Relaxed structures from a DFT study of octafluorocyclobutane adsorbed on fluorinated wurtzite ZnO(10-10), with 11.9 F per nm²

They can include metastable forms and reference structures, such as a clean host or a free molecule. Learned potentials proposed many of the starting structures, and made any amorphous part.

A slab (C4F40O48Zn64), relaxed in r2SCAN+rVV10 with the first 72 atoms held:
156
Lattice="12.9027 0 0 0 10.3924 0 0 0 34" pbc="T T F"
F 0.228 5.084 5
F 6.679 5.086 5.002
F 0.231 10.291 5
F 6.679 10.28 5.001
F 3.348 4.795 5.56
F 9.8 4.792 5.567
F 3.35 9.99 5.565
F 9.803 9.985 5.575
Zn 5.143 0.086 6.165
Zn 11.598 0.092 6.163
Zn 5.142 5.278 6.165
Zn 11.596 5.282 6.166
Zn 1.609 5.006 6.352
Zn 8.059 5.004 6.354
Zn 1.609 10.204 6.354
Zn 8.057 10.197 6.355
O 4.894 1.881 6.752
O 11.345 1.885 6.753
O 4.891 7.072 6.755
O 11.343 7.074 6.755
F 1.657 1.815 6.924
F 8.106 1.809 6.923
F 1.655 7.01 6.924
F 8.105 7.008 6.924
Zn 6.365 2.623 7.646
Zn 12.816 2.628 7.646
O 0.067 4.546 7.565
O 6.515 4.541 7.564
Zn 6.362 7.818 7.645
Zn 12.815 7.821 7.645
O 0.065 9.74 7.562
O 6.511 9.736 7.564
Zn 3.394 2.386 7.68
Zn 9.843 2.387 7.68
Zn 3.392 7.582 7.68
Zn 9.842 7.583 7.68
F 2.96 4.326 7.984
F 9.396 4.321 7.989
F 2.952 9.521 7.987
F 9.393 9.515 7.994
Zn 0.012 5.168 9.414
Zn 6.463 5.165 9.413
Zn 0.011 10.362 9.412
Zn 6.462 10.361 9.413
O 0.015 1.943 9.505
O 6.466 1.941 9.506
O 0.015 7.141 9.506
O 6.466 7.138 9.506
O 3.229 1.921 9.574
O 9.68 1.92 9.573
O 3.228 7.118 9.574
O 9.68 7.115 9.574
Zn 3.212 5.186 9.766
Zn 9.664 5.185 9.766
Zn 3.213 10.382 9.767
Zn 9.664 10.382 9.767
Zn 1.595 2.583 10.441
Zn 4.875 2.57 10.447
Zn 8.046 2.583 10.441
Zn 11.327 2.569 10.447
Zn 1.595 7.781 10.441
Zn 4.876 7.765 10.447
Zn 8.047 7.78 10.441
Zn 11.326 7.766 10.447
O 1.552 4.545 10.519
O 4.884 4.542 10.481
O 8.002 4.544 10.52
O 11.336 4.541 10.481
O 1.551 9.742 10.519
O 4.884 9.737 10.481
O 8.002 9.741 10.52
O 11.336 9.738 10.481
O 1.549 1.966 12.31
O 4.894 1.953 12.345
O 7.999 1.961 12.312
O 11.344 1.954 12.343
Zn 4.901 5.178 12.344
Zn 11.366 5.181 12.341
O 1.55 7.161 12.31
O 4.896 7.154 12.348
O 7.999 7.156 12.313
O 11.347 7.155 12.345
Zn 4.907 10.37 12.348
Zn 11.353 10.371 12.348
Zn 1.565 0.003 12.373
Zn 1.567 5.198 12.373
Zn 8.021 5.191 12.376
Zn 8.019 10.389 12.378
Zn 3.217 2.604 13.048
Zn 9.666 2.603 13.049
Zn 3.217 7.803 13.047
Zn 9.666 7.792 13.053
O 3.231 4.542 13.204
O 9.699 4.541 13.189
O 3.232 9.741 13.204
O 9.686 9.73 13.208
O 6.455 4.548 13.325
O 0.012 4.553 13.34
O 6.461 9.738 13.338
O 0.009 9.752 13.338
Zn 0.014 2.582 13.423
Zn 6.466 2.579 13.432
Zn 0.017 7.781 13.426
Zn 6.471 7.768 13.439
F 9.414 1.735 14.826
F 2.954 1.755 14.833
F 9.411 6.939 14.836
F 2.966 6.955 14.834
Zn 3.391 5.006 15.096
Zn 9.876 5.001 15.081
Zn 3.384 10.201 15.096
Zn 9.848 10.182 15.104
Zn 6.355 0.024 15.194
Zn 12.811 0.049 15.192
Zn 6.37 5.232 15.184
Zn 12.818 5.24 15.195
O 6.508 1.94 15.281
O 0.068 1.966 15.274
O 6.524 7.149 15.3
O 0.071 7.158 15.273
F 8.129 4.346 15.72
F 1.667 4.433 15.887
F 1.659 9.625 15.886
F 8.114 9.621 15.881
O 4.877 4.492 16.038
O 11.335 4.503 16.074
O 4.86 9.686 16.055
O 11.332 9.694 16.066
Zn 1.613 2.436 16.475
Zn 8.07 2.423 16.456
Zn 1.612 7.628 16.476
Zn 8.059 7.628 16.507
Zn 5.136 2.709 16.645
Zn 11.592 2.71 16.664
Zn 5.12 7.899 16.655
Zn 11.597 7.906 16.662
F 3.353 2.219 17.263
F 9.801 2.212 17.258
F 3.345 7.391 17.271
F 9.806 7.428 17.266
F 0.231 2.541 17.826
F 6.693 2.636 17.812
F 0.231 7.733 17.828
F 6.661 7.871 17.837
F 7.748 5.364 18.099
F 5.695 5.326 18.873
C 6.983 5.34 19.213
F 8.49 3.543 19.856
F 8.438 7.154 19.928
C 7.395 4.212 20.229
C 7.362 6.441 20.271
F 6.415 3.372 20.552
F 6.358 7.24 20.622
C 7.685 5.311 21.319
F 8.938 5.321 21.775
F 6.823 5.278 22.339

A slab (C4F40O48Zn64), relaxed in r2SCAN+rVV10 with the first 72 atoms held:
156
Lattice="12.9027 0 0 0 10.3924 0 0 0 34" pbc="T T F"
F 0.228 5.084 5
F 6.679 5.086 5.002
F 0.231 10.291 5
F 6.679 10.28 5.001
F 3.348 4.795 5.56
F 9.8 4.792 5.567
F 3.35 9.99 5.565
F 9.803 9.985 5.575
Zn 5.143 0.086 6.165
Zn 11.598 0.092 6.163
Zn 5.142 5.278 6.165
Zn 11.596 5.282 6.166
Zn 1.609 5.006 6.352
Zn 8.059 5.004 6.354
Zn 1.609 10.204 6.354
Zn 8.057 10.197 6.355
O 4.894 1.881 6.752
O 11.345 1.885 6.753
O 4.891 7.072 6.755
O 11.343 7.074 6.755
F 1.657 1.815 6.924
F 8.106 1.809 6.923
F 1.655 7.01 6.924
F 8.105 7.008 6.924
Zn 6.365 2.623 7.646
Zn 12.816 2.628 7.646
O 0.067 4.546 7.565
O 6.515 4.541 7.564
Zn 6.362 7.818 7.645
Zn 12.815 7.821 7.645
O 0.065 9.74 7.562
O 6.511 9.736 7.564
Zn 3.394 2.386 7.68
Zn 9.843 2.387 7.68
Zn 3.392 7.582 7.68
Zn 9.842 7.583 7.68
F 2.96 4.326 7.984
F 9.396 4.321 7.989
F 2.952 9.521 7.987
F 9.393 9.515 7.994
Zn 0.012 5.168 9.414
Zn 6.463 5.165 9.413
Zn 0.011 10.362 9.412
Zn 6.462 10.361 9.413
O 0.015 1.943 9.505
O 6.466 1.941 9.506
O 0.015 7.141 9.506
O 6.466 7.138 9.506
O 3.229 1.921 9.574
O 9.68 1.92 9.573
O 3.228 7.118 9.574
O 9.68 7.115 9.574
Zn 3.212 5.186 9.766
Zn 9.664 5.185 9.766
Zn 3.213 10.382 9.767
Zn 9.664 10.382 9.767
Zn 1.595 2.583 10.441
Zn 4.875 2.57 10.447
Zn 8.046 2.583 10.441
Zn 11.327 2.569 10.447
Zn 1.595 7.781 10.441
Zn 4.876 7.765 10.447
Zn 8.047 7.78 10.441
Zn 11.326 7.766 10.447
O 1.552 4.545 10.519
O 4.884 4.542 10.481
O 8.002 4.544 10.52
O 11.336 4.541 10.481
O 1.551 9.742 10.519
O 4.884 9.737 10.481
O 8.002 9.741 10.52
O 11.336 9.738 10.481
O 1.549 1.966 12.31
O 4.893 1.953 12.345
O 7.998 1.961 12.312
O 11.343 1.954 12.343
Zn 4.901 5.178 12.345
Zn 11.364 5.181 12.341
O 1.55 7.162 12.31
O 4.895 7.154 12.349
O 7.998 7.156 12.313
O 11.346 7.155 12.345
Zn 4.907 10.37 12.348
Zn 11.352 10.371 12.348
Zn 1.565 0.003 12.373
Zn 1.566 5.199 12.373
Zn 8.02 5.191 12.376
Zn 8.018 10.389 12.378
Zn 3.217 2.604 13.047
Zn 9.665 2.603 13.049
Zn 3.216 7.803 13.047
Zn 9.665 7.792 13.054
O 3.23 4.543 13.203
O 9.697 4.541 13.19
O 3.231 9.741 13.203
O 9.685 9.731 13.209
O 6.454 4.549 13.325
O 0.011 4.554 13.34
O 6.46 9.738 13.338
O 0.008 9.752 13.338
Zn 0.014 2.583 13.423
Zn 6.466 2.579 13.433
Zn 0.016 7.782 13.425
Zn 6.47 7.768 13.439
F 9.413 1.737 14.827
F 2.953 1.756 14.832
F 9.408 6.939 14.836
F 2.964 6.955 14.834
Zn 3.388 5.006 15.095
Zn 9.873 5.001 15.082
Zn 3.383 10.202 15.096
Zn 9.847 10.184 15.104
Zn 6.355 0.025 15.195
Zn 12.81 0.049 15.191
Zn 6.368 5.233 15.184
Zn 12.815 5.241 15.196
O 6.507 1.941 15.282
O 0.066 1.966 15.274
O 6.521 7.149 15.301
O 0.069 7.159 15.273
F 8.127 4.349 15.726
F 1.664 4.434 15.888
F 1.658 9.626 15.885
F 8.114 9.622 15.881
O 4.874 4.492 16.036
O 11.332 4.504 16.075
O 4.859 9.688 16.055
O 11.331 9.697 16.067
Zn 1.611 2.436 16.475
Zn 8.068 2.425 16.458
Zn 1.611 7.628 16.476
Zn 8.057 7.63 16.507
Zn 5.133 2.709 16.645
Zn 11.589 2.709 16.663
Zn 5.119 7.901 16.655
Zn 11.596 7.908 16.661
F 3.35 2.218 17.263
F 9.798 2.215 17.26
F 3.343 7.392 17.271
F 9.805 7.431 17.266
F 0.229 2.542 17.826
F 6.689 2.639 17.813
F 0.23 7.734 17.827
F 6.659 7.878 17.837
F 7.767 5.378 18.111
F 5.7 5.341 18.849
C 6.982 5.355 19.212
F 8.456 3.528 19.865
F 8.404 7.196 19.937
C 7.379 4.226 20.233
C 7.346 6.456 20.275
F 6.379 3.412 20.563
F 6.323 7.229 20.634
C 7.692 5.326 21.317
F 8.959 5.337 21.734
F 6.861 5.293 22.362

A slab (C4F40O48Zn64), relaxed in r2SCAN+rVV10 with the first 72 atoms held:
156
Lattice="12.9027 0 0 0 10.3924 0 0 0 34" pbc="T T F"
F 0.228 5.084 5
F 6.679 5.086 5.002
F 0.231 10.291 5
F 6.679 10.28 5.001
F 3.348 4.795 5.56
F 9.8 4.792 5.567
F 3.35 9.99 5.565
F 9.803 9.985 5.575
Zn 5.143 0.086 6.165
Zn 11.598 0.092 6.163
Zn 5.142 5.278 6.165
Zn 11.596 5.282 6.166
Zn 1.609 5.006 6.352
Zn 8.059 5.004 6.354
Zn 1.609 10.204 6.354
Zn 8.057 10.197 6.355
O 4.894 1.881 6.752
O 11.345 1.885 6.753
O 4.891 7.072 6.755
O 11.343 7.074 6.755
F 1.657 1.815 6.924
F 8.106 1.809 6.923
F 1.655 7.01 6.924
F 8.105 7.008 6.924
Zn 6.365 2.623 7.646
Zn 12.816 2.628 7.646
O 0.067 4.546 7.565
O 6.515 4.541 7.564
Zn 6.362 7.818 7.645
Zn 12.815 7.821 7.645
O 0.065 9.74 7.562
O 6.511 9.736 7.564
Zn 3.394 2.386 7.68
Zn 9.843 2.387 7.68
Zn 3.392 7.582 7.68
Zn 9.842 7.583 7.68
F 2.96 4.326 7.984
F 9.396 4.321 7.989
F 2.952 9.521 7.987
F 9.393 9.515 7.994
Zn 0.012 5.168 9.414
Zn 6.463 5.165 9.413
Zn 0.011 10.362 9.412
Zn 6.462 10.361 9.413
O 0.015 1.943 9.505
O 6.466 1.941 9.506
O 0.015 7.141 9.506
O 6.466 7.138 9.506
O 3.229 1.921 9.574
O 9.68 1.92 9.573
O 3.228 7.118 9.574
O 9.68 7.115 9.574
Zn 3.212 5.186 9.766
Zn 9.664 5.185 9.766
Zn 3.213 10.382 9.767
Zn 9.664 10.382 9.767
Zn 1.595 2.583 10.441
Zn 4.875 2.57 10.447
Zn 8.046 2.583 10.441
Zn 11.327 2.569 10.447
Zn 1.595 7.781 10.441
Zn 4.876 7.765 10.447
Zn 8.047 7.78 10.441
Zn 11.326 7.766 10.447
O 1.552 4.545 10.519
O 4.884 4.542 10.481
O 8.002 4.544 10.52
O 11.336 4.541 10.481
O 1.551 9.742 10.519
O 4.884 9.737 10.481
O 8.002 9.741 10.52
O 11.336 9.738 10.481
O 1.55 1.965 12.31
O 4.894 1.953 12.344
O 8 1.959 12.311
O 11.346 1.954 12.343
Zn 4.901 5.176 12.346
Zn 11.36 5.18 12.343
O 1.55 7.162 12.31
O 4.894 7.152 12.347
O 8.001 7.157 12.313
O 11.345 7.155 12.345
Zn 4.908 10.37 12.348
Zn 11.355 10.372 12.348
Zn 1.569 0.002 12.373
Zn 1.563 5.199 12.372
Zn 8.021 5.192 12.376
Zn 8.02 10.387 12.378
Zn 3.218 2.603 13.05
Zn 9.666 2.601 13.048
Zn 3.217 7.802 13.047
Zn 9.666 7.794 13.056
O 3.227 4.541 13.199
O 9.694 4.539 13.197
O 3.235 9.739 13.207
O 9.688 9.732 13.212
O 6.457 4.549 13.326
O 0.008 4.557 13.341
O 6.461 9.736 13.336
O 0.011 9.751 13.336
Zn 0.016 2.586 13.421
Zn 6.467 2.58 13.43
Zn 0.017 7.781 13.425
Zn 6.469 7.766 13.435
F 9.422 1.745 14.831
F 2.96 1.751 14.834
F 9.409 6.934 14.839
F 2.962 6.952 14.833
Zn 3.38 5.002 15.092
Zn 9.861 4.99 15.091
Zn 3.395 10.198 15.1
Zn 9.854 10.191 15.106
Zn 6.361 0.025 15.192
Zn 12.822 0.054 15.186
Zn 6.361 5.23 15.187
Zn 12.808 5.243 15.197
O 6.516 1.94 15.273
O 0.071 1.97 15.272
O 6.524 7.145 15.294
O 0.072 7.16 15.274
F 8.116 4.369 15.775
F 1.659 4.437 15.892
F 1.666 9.624 15.883
F 8.12 9.619 15.874
O 4.867 4.468 16.016
O 11.329 4.499 16.076
O 4.871 9.683 16.06
O 11.341 9.712 16.069
Zn 1.611 2.437 16.477
Zn 8.065 2.422 16.465
Zn 1.622 7.627 16.473
Zn 8.073 7.623 16.485
Zn 5.133 2.696 16.648
Zn 11.589 2.704 16.661
Zn 5.136 7.896 16.661
Zn 11.611 7.924 16.661
F 3.346 2.214 17.268
F 9.798 2.217 17.265
F 3.355 7.393 17.269
F 9.819 7.46 17.264
F 0.226 2.538 17.827
F 6.68 2.587 17.811
F 0.245 7.74 17.828
F 6.686 7.834 17.832
F 8.046 5.4 18.233
F 5.439 5.419 18.695
C 7.724 5.716 19.508
C 6.175 5.715 19.776
F 8.38 3.399 19.942
F 8.359 6.822 19.876
F 5.726 3.389 20.387
F 5.719 6.823 20.355
C 7.903 4.51 20.503
C 6.349 4.503 20.769
F 8.624 4.826 21.582
F 6.026 4.802 22.03

A slab (C4F40O48Zn64), relaxed in r2SCAN+rVV10 with the first 72 atoms held:
156
Lattice="12.9027 0 0 0 10.3924 0 0 0 34" pbc="T T F"
F 0.228 5.084 5
F 6.679 5.086 5.002
F 0.231 10.291 5
F 6.679 10.28 5.001
F 3.348 4.795 5.56
F 9.8 4.792 5.567
F 3.35 9.99 5.565
F 9.803 9.985 5.575
Zn 5.143 0.086 6.165
Zn 11.598 0.092 6.163
Zn 5.142 5.278 6.165
Zn 11.596 5.282 6.166
Zn 1.609 5.006 6.352
Zn 8.059 5.004 6.354
Zn 1.609 10.204 6.354
Zn 8.057 10.197 6.355
O 4.894 1.881 6.752
O 11.345 1.885 6.753
O 4.891 7.072 6.755
O 11.343 7.074 6.755
F 1.657 1.815 6.924
F 8.106 1.809 6.923
F 1.655 7.01 6.924
F 8.105 7.008 6.924
Zn 6.365 2.623 7.646
Zn 12.816 2.628 7.646
O 0.067 4.546 7.565
O 6.515 4.541 7.564
Zn 6.362 7.818 7.645
Zn 12.815 7.821 7.645
O 0.065 9.74 7.562
O 6.511 9.736 7.564
Zn 3.394 2.386 7.68
Zn 9.843 2.387 7.68
Zn 3.392 7.582 7.68
Zn 9.842 7.583 7.68
F 2.96 4.326 7.984
F 9.396 4.321 7.989
F 2.952 9.521 7.987
F 9.393 9.515 7.994
Zn 0.012 5.168 9.414
Zn 6.463 5.165 9.413
Zn 0.011 10.362 9.412
Zn 6.462 10.361 9.413
O 0.015 1.943 9.505
O 6.466 1.941 9.506
O 0.015 7.141 9.506
O 6.466 7.138 9.506
O 3.229 1.921 9.574
O 9.68 1.92 9.573
O 3.228 7.118 9.574
O 9.68 7.115 9.574
Zn 3.212 5.186 9.766
Zn 9.664 5.185 9.766
Zn 3.213 10.382 9.767
Zn 9.664 10.382 9.767
Zn 1.595 2.583 10.441
Zn 4.875 2.57 10.447
Zn 8.046 2.583 10.441
Zn 11.327 2.569 10.447
Zn 1.595 7.781 10.441
Zn 4.876 7.765 10.447
Zn 8.047 7.78 10.441
Zn 11.326 7.766 10.447
O 1.552 4.545 10.519
O 4.884 4.542 10.481
O 8.002 4.544 10.52
O 11.336 4.541 10.481
O 1.551 9.742 10.519
O 4.884 9.737 10.481
O 8.002 9.741 10.52
O 11.336 9.738 10.481
O 1.547 1.96 12.313
O 4.895 1.959 12.345
O 8.001 1.965 12.311
O 11.347 1.958 12.348
Zn 4.901 5.175 12.348
Zn 11.358 5.174 12.348
O 11.344 7.149 12.345
O 1.547 7.157 12.312
O 4.892 7.15 12.344
O 8 7.162 12.31
Zn 4.914 10.377 12.341
Zn 11.352 10.374 12.345
Zn 8.017 0.002 12.373
Zn 1.568 5.193 12.377
Zn 8.016 5.199 12.373
Zn 1.569 10.387 12.376
Zn 9.668 2.607 13.047
Zn 3.214 7.799 13.049
Zn 9.668 7.801 13.048
Zn 3.214 2.596 13.053
O 3.234 4.534 13.208
O 9.682 4.544 13.204
O 3.247 9.737 13.189
O 9.681 9.739 13.204
O 0.009 4.542 13.337
O 6.459 4.555 13.338
O 0.003 9.745 13.324
O 6.462 9.749 13.341
Zn 0.019 2.572 13.439
Zn 6.468 2.585 13.426
Zn 0.014 7.775 13.432
Zn 6.465 7.778 13.423
F 2.958 1.743 14.836
F 9.416 1.759 14.834
F 2.961 6.932 14.826
F 9.406 6.952 14.833
Zn 3.395 4.987 15.103
Zn 9.834 5.005 15.096
Zn 3.422 10.197 15.081
Zn 9.841 10.202 15.095
Zn 6.365 0.044 15.195
Zn 12.82 0.036 15.184
Zn 6.358 5.245 15.192
Zn 12.806 5.22 15.193
O 0.07 1.952 15.299
O 6.521 1.961 15.273
O 0.056 7.136 15.281
O 6.518 7.162 15.274
F 1.676 9.543 15.723
F 1.662 4.425 15.88
F 8.11 4.429 15.886
F 8.117 9.629 15.888
O 11.327 9.687 16.036
O 4.879 4.499 16.066
O 11.31 4.49 16.054
O 4.881 9.699 16.074
Zn 1.606 2.432 16.506
Zn 8.062 2.432 16.476
Zn 1.617 7.62 16.457
Zn 8.063 7.632 16.476
Zn 11.584 7.903 16.643
Zn 5.144 2.71 16.662
Zn 11.57 2.703 16.654
Zn 5.139 7.905 16.663
F 3.352 2.232 17.267
F 9.794 2.195 17.271
F 3.348 7.409 17.259
F 9.802 7.414 17.264
F 6.681 2.538 17.828
F 0.207 2.677 17.836
F 6.681 7.737 17.826
F 0.238 7.832 17.812
F 1.293 0.169 18.107
F 12.134 0.135 18.862
C 0.517 0.147 19.214
F 1.964 1.965 19.938
F 2.01 8.734 19.87
C 0.918 9.412 20.235
C 0.888 1.248 20.274
F 12.782 2.044 20.621
F 12.833 8.579 20.554
C 1.208 0.119 21.324
F 2.461 0.127 21.78
F 0.346 0.088 22.345
